Computed values

Within DFT (r2SCAN), an O atom (bonded to 2 In and 2 Zn; 3.69 Å from the defect) at an O vacancy (charge +2; the missing O was bonded to 2 In, 1 Ga and 1 Zn; nearest metals Zn at 2.5 Å, In at 2.5 Å, Ga at 2.7 Å, In at 2.8 Å and Zn at 3.1 Å) in amorphous-phase InGaZnO4 (remark: such values missed their lab check; a learned potential made the glass) is found to have an oxygen-17 quadrupolar coupling C_Q of -2.90 MHz and a η (EFG) of 0.57.